Computed values

RbBeScS3 (Cmcm) | DFT-r2SCAN | electron m* (∥ a): 0.49 m_0 | m_e*[001]: 0.97 m_0 | electron effective mass along [010]: 5.3 m_0
Cs2(O2)Br (C2/m) | r2SCAN+rVV10 | electron effective mass along [010]: 10 m_0
Ba2CdP2 (Cmc21) | r2SCAN+rVV10 | m_e*[001]: 0.26 m_0 | electron effective mass along [010]: 0.26 m_0 | electron m* (∥ a): 0.33 m_0
HfTiO4 (I41md) | DFT-r2SCAN | effective mass of electrons in the (001) plane: 2.7 m_0 | m_e*[001]: 3.9 m_0
AlNSBr3 (P21/c) | r2SCAN+rVV10 | electron m* at 5° relative to the a axis: 7.8 m_0 | electron effective mass along a direction 5° from the reciprocal axis c*: 16 m_0 | electron effective mass along [010]: 30 m_0
Cs2NbBr4F2 (C2/m) | r2SCAN+rVV10 | electron effective mass along [010]: 16 m_0 | electron m* (∥ a): 20 m_0
RbLi2AcSb2 (P-3m1) | r2SCAN+rVV10 | effective mass of electrons in the (001) plane: 0.47 m_0 | m_e*[001]: 16 m_0
K3NpO4 (P2/c) | DFT-r2SCAN | electron effective mass m_e* at 2° from c: 14 m_0
MgHg2Cl6 (P-1) | r2SCAN+rVV10 | electron effective mass along a direction 31° from [1−11]: 0.40 m_0 | electron effective mass along a direction 5° from [011]: 0.58 m_0 | electron effective mass along a direction 35° from [11−1]: 0.62 m_0
Na2LaTcN4 (Pmn21) | DFT-r2SCAN | m_e*[001]: 1.9 m_0 | electron m* (∥ a): 2.2 m_0 | electron effective mass along [010]: 3.2 m_0
RbCoFeCl6 (C2) | r2SCAN+U+rVV10 | electron m* (∥ a): 18 m_0 | electron effective mass along [010]: 22 m_0
NbSeSCl2 (P-1) | r2SCAN+rVV10 | electron effective mass m* along a direction tilted 25° from the reciprocal axis a*: 0.75 m_0 | electron effective mass m_e* at 9° from c: 2.6 m_0 | electron effective mass at 2° from the normal to the ac plane: 6.5 m_0
NiAlIO6 (P42nm) | DFT-r2SCAN | effective mass of electrons in the (001) plane: 0.46 m_0 | m_e*[001]: 0.42 m_0
Sc6IrO12 (R-3) | DFT-r2SCAN | effective mass of electrons in the (001) plane: 28 m_0
CdC2O4 (P21/c) | DFT-r2SCAN | m_e*[001]: 2.2 m_0 | electron effective mass along [010]: 5.4 m_0 | effective mass of electrons normal to the (100) plane: 38 m_0
LaCe2I6 (P-1) | r2SCAN+rVV10 | electron m* at 4° relative to the a axis: 19 m_0
Ba4MnTaO8 (Cmmm) | r2SCAN+U | electron m* (∥ a): 0.96 m_0 | m_e*[001]: 0.97 m_0 | electron effective mass along [010]: 33 m_0
C18H13N5 (P-1) | r2SCAN+rVV10 | electron effective mass along a direction 10° from the reciprocal axis c*: 3.9 m_0 | electron effective mass along a direction 2° from [1−10]: 7.3 m_0 | electron effective mass along a direction 11° from [110]: 28 m_0
CsSrCdBr5 (C2/c) | r2SCAN+rVV10 | electron effective mass along [10−1]: 0.50 m_0 | m_e* perpendicular to that axis: 0.44 m_0
Sr5As3F (I4/mcm) | r2SCAN+rVV10 | effective mass of electrons in the (001) plane: 0.30 m_0 | m_e*[001]: 0.23 m_0
La7Y5Nb4O28 (Pm) | DFT-r2SCAN | electron effective mass along [010]: 0.99 m_0 | electron effective mass m* along a direction tilted 4° from the reciprocal axis a*: 1.9 m_0 | electron effective mass m_e* at 4° from c: 8.1 m_0
RbHgPdF6 (C2) | DFT-r2SCAN | electron effective mass along a direction 2° from [101]: 18 m_0 | electron effective mass along [010]: 47 m_0
KNaBeBr4 (P21/m) | r2SCAN+rVV10 | electron effective mass m_e* at 17° from c: 0.33 m_0 | electron effective mass m* along a direction tilted 17° from the reciprocal axis a*: 0.35 m_0 | electron effective mass along [010]: 0.37 m_0
Na2Mn3Br8 (R-3m) | r2SCAN+U+rVV10 | effective mass of electrons in the (001) plane: 1.4 m_0